At the DFT-HSE06 level, migration of the Na interstitial in beta-gallia (path: the lowest for long-range travel along one line, charge +1) (remark: not checked against measurements) shows a ΔP_min, lowest principal value of the transition-state elastic dipole tensor less the orientational average of the ground-state one (P > 0 for expansion) of -5.2 eV, a ΔP_2 (ΔP_1 ≤ ΔP_2 ≤ ΔP_3), principal values of the saddle-point elastic dipole minus the orientation-averaged ground-state dipole, positive = expansive of 1.1 eV and a maximum eigenvalue of the elastic dipole difference P_saddle − ⟨P_gs⟩, with ⟨ ⟩ the average over orientations (positive = expansive) of 6.9 eV. At the DFT-PBEsol level, migration of the vanadium interstitial in diamond-cubic germanium (space group Fd3̄m) (path: the lowest for long-range travel, charge +2) (remark: the same calculation in r2SCAN missed its lab check) shows a ΔP_min, lowest principal value of the transition-state elastic dipole tensor less the orientational average of the ground-state one (P > 0 for expansion) of 3.1 eV, a ΔP_2 (ΔP_1 ≤ ΔP_2 ≤ ΔP_3), principal values of the saddle-point elastic dipole minus the orientation-averaged ground-state dipole, positive = expansive of 3.1 eV and a maximum eigenvalue of the elastic dipole difference P_saddle − ⟨P_gs⟩, with ⟨ ⟩ the average over orientations (positive = expansive) of 7.6 eV. According to DFT-PBEsol, migration of the Cu interstitial in baddeleyite-type hafnium dioxide (path: the lowest for long-range travel within one plane, charge +1) (remark: not checked against measurements) has a ΔP_min, lowest principal value of the transition-state elastic dipole tensor less the orientational average of the ground-state one (P > 0 for expansion) of -2.2 eV, a ΔP_2 (ΔP_1 ≤ ΔP_2 ≤ ΔP_3), principal values of the saddle-point elastic dipole minus the orientation-averaged ground-state dipole, positive = expansive of 13.4 eV and a maximum eigenvalue of the elastic dipole difference P_saddle − ⟨P_gs⟩, with ⟨ ⟩ the average over orientations (positive = expansive) of 17.3 eV. At the DFT-PBEsol level, migration of the Hf_Al–V_Al pair in alpha-aluminium oxide (path: the lowest for long-range travel within one plane, charge -2) (remark: not checked against measurements) shows a ΔP_min, lowest principal value of the transition-state elastic dipole tensor less the orientational average of the ground-state one (P > 0 for expansion) of -0.7 eV, a ΔP_2 (ΔP_1 ≤ ΔP_2 ≤ ΔP_3), principal values of the saddle-point elastic dipole minus the orientation-averaged ground-state dipole, positive = expansive of 2.4 eV and a maximum eigenvalue of the elastic dipole difference P_saddle − ⟨P_gs⟩, with ⟨ ⟩ the average over orientations (positive = expansive) of 18.7 eV. At the DFT-HSE06 level, migration of the As interstitial in zinc-blende gallium(III) phosphide (space group F4̄3m) (path: the lowest for long-range travel, charge -1) (remark: a rival form or path lies close; not checked against measurements) shows a ΔP_min, lowest principal value of the transition-state elastic dipole tensor less the orientational average of the ground-state one (P > 0 for expansion) of -9.5 eV, a ΔP_2 (ΔP_1 ≤ ΔP_2 ≤ ΔP_3), principal values of the saddle-point elastic dipole minus the orientation-averaged ground-state dipole, positive = expansive of 4.1 eV and a maximum eigenvalue of the elastic dipole difference P_saddle − ⟨P_gs⟩, with ⟨ ⟩ the average over orientations (positive = expansive) of 4.6 eV. According to DFT-PBEsol, O migration by the interstitial mechanism in CuAu-I ordered InGaAs2 (space group P-4m2) (an ordered alloy, path: the lowest for long-range travel within one plane, charge 0) (remark: a rival form or path lies close; not checked against measurements) has a ΔP_min, lowest principal value of the transition-state elastic dipole tensor less the orientational average of the ground-state one (P > 0 for expansion) of -2.4 eV, a ΔP_2 (ΔP_1 ≤ ΔP_2 ≤ ΔP_3), principal values of the saddle-point elastic dipole minus the orientation-averaged ground-state dipole, positive = expansive of 1.4 eV and a maximum eigenvalue of the elastic dipole difference P_saddle − ⟨P_gs⟩, with ⟨ ⟩ the average over orientations (positive = expansive) of 2.3 eV. At the DFT-HSE06 level, migration of the As interstitial in diamond cubic elemental silicon (space group Fd3̄m) (path: the lowest for long-range travel, charge -1) (remark: the same calculation in r2SCAN missed its lab check) shows a ΔP_min, lowest principal value of the transition-state elastic dipole tensor less the orientational average of the ground-state one (P > 0 for expansion) of -7.0 eV, a ΔP_2 (ΔP_1 ≤ ΔP_2 ≤ ΔP_3), principal values of the saddle-point elastic dipole minus the orientation-averaged ground-state dipole, positive = expansive of -3.6 eV and a maximum eigenvalue of the elastic dipole difference P_saddle − ⟨P_gs⟩, with ⟨ ⟩ the average over orientations (positive = expansive) of 12.4 eV. At the DFT-HSE06 level, Al migration by the vacancy mechanism in 4H-SiC (space group P63mc) (path: the lowest for long-range travel within one plane, on Si's site, paired with a vacancy of Si, charge -1) (remark: a rival form or path lies close; the pair may not be bound; the supercell may bias an open shell's anisotropy; not checked against measurements) shows a ΔP_min, lowest principal value of the transition-state elastic dipole tensor less the orientational average of the ground-state one (P > 0 for expansion) of 5.9 eV, a ΔP_2 (ΔP_1 ≤ ΔP_2 ≤ ΔP_3), principal values of the saddle-point elastic dipole minus the orientation-averaged ground-state dipole, positive = expansive of 8.6 eV and a maximum eigenvalue of the elastic dipole difference P_saddle − ⟨P_gs⟩, with ⟨ ⟩ the average over orientations (positive = expansive) of 33.1 eV.